Calculated properties

## BaPtSnGe2 (I4mm)
BEEF-vdW results
formation energy from the elements: -0.6 eV atom⁻¹

## AgSbF6 (R-3)
PBEsol results
formation energy from the elements: -2.0 eV atom⁻¹

## LaGa2Al2 (I4/mmm)
r2SCAN results
formation energy from the elements: -0.6 eV atom⁻¹

## Mo2MnS2Se4 (P3m1)
rVV10 results
remark: not the ground state
formation energy from the elements: -0.6 eV atom⁻¹

## Hf6VMoSi4 (C2/m)
HSE06 results
formation energy from the elements: -0.5 eV atom⁻¹

## Ta5VCN2 (P3m1)
SCAN results
formation energy from the elements: -0.8 eV atom⁻¹

## SrAs3 (C2/m)
HSE06 results
formation energy from the elements: -0.7 eV atom⁻¹

## Si3CSn2 (Imm2)
SCAN results
remark: doubtful: it includes the strain energy of another functional's geometry
formation energy from the elements: 0.5 eV atom⁻¹

## Ag2TiSeTe2 (Cmc21)
PET-OMat-S (machine-learned potential) results
formation energy from the elements: -0.4 eV atom⁻¹

## SrNb2Se6 (C2/m)
LDA results
remark: doubtful: it includes the strain energy of another functional's geometry
formation energy from the elements: -0.8 eV atom⁻¹

## NaLi3B2F10 (C2/m)
r2SCAN results
formation energy from the elements: -3.1 eV atom⁻¹

## CuHg2GaSeS3 (P1)
PBEsol results
formation energy from the elements: -0.4 eV atom⁻¹

## Cd3Y6Al2In (Immm)
vdW-DF2 results
remark: doubtful: it includes the strain energy of another functional's geometry
formation energy from the elements: -0.4 eV atom⁻¹

## CdMg5S5Se (P3m1)
HSE06 results
formation energy from the elements: -1.4 eV atom⁻¹

## post-perovskite CaSnO3
r2SCAN+rVV10 results
remark: doubtful: it includes the strain energy of another functional's geometry
formation energy from the elements: -2.6 eV atom⁻¹

## TiWGe (P-62m)
rev-vdW-DF2 results
remark: doubtful: it includes the strain energy of another functional's geometry
formation energy from the elements: -0.3 eV atom⁻¹

## Ba2Zn4AlGaIn2 (Amm2)
PBEsol results
formation energy from the elements: -0.3 eV atom⁻¹

## Ca2ZnSSe2 (Cmc2_1)
MACE-MPA-0 (machine-learned potential) results
formation energy from the elements: -1.5 eV atom⁻¹

## Sc2Zn (Cmcm)
LDA results
remark: doubtful: it includes the strain energy of another functional's geometry
formation energy from the elements: -0.2 eV atom⁻¹

## Mg4Pd2SnGe (P-6m2)
HSE06 results
remark: doubtful: it includes the strain energy of another functional's geometry
formation energy from the elements: -0.5 eV atom⁻¹

## MgHg4Te5 (I-4m2)
BLYP+D3(BJ) results
formation energy from the elements: -0.2 eV atom⁻¹

## LiIn3 (I4/mmm)
r2SCAN+rVV10 results
formation energy from the elements: -0.2 eV atom⁻¹

## Ag2POF5 (Imm2)
PBEsol+D3(BJ) results
remark: doubtful: it includes the strain energy of another functional's geometry
formation energy from the elements: -1.7 eV atom⁻¹

## Cd2Sn2SSe2Te (Pmm2)
PET-MAD-S 1.6 (machine-learned potential) results
formation energy from the elements: -0.5 eV atom⁻¹

## Mn3Ni (Pm-3m)
r2SCAN results
remark: doubtful
formation energy from the elements: 0.4 eV atom⁻¹

## Ba4AsSbBr2 (P2/m)
r2SCAN+D4 results
remark: doubtful: it includes the strain energy of another functional's geometry
formation energy from the elements: -1.9 eV atom⁻¹

## WMo2Pt (P4_2/mmc)
LDA results
remark: doubtful: it includes the strain energy of another functional's geometry
formation energy from the elements: -0.1 eV atom⁻¹

## ScZrO (P4/nmm)
PBEsol results
formation energy from the elements: -2.0 eV atom⁻¹

## AuSnAs (R3m)
OFR2 results
formation energy from the elements: 0.0 eV atom⁻¹

## LaNiGa3 (I4mm)
AM05 results
remark: doubtful: it includes the strain energy of another functional's geometry
formation energy from the elements: -0.6 eV atom⁻¹

## Ru4Al7In5 (Cm)
PET-OMAD-S (machine-learned potential) results
formation energy from the elements: -0.3 eV atom⁻¹

## TaMoRuPt (Pmmm)
r2SCAN results
formation energy from the elements: -0.4 eV atom⁻¹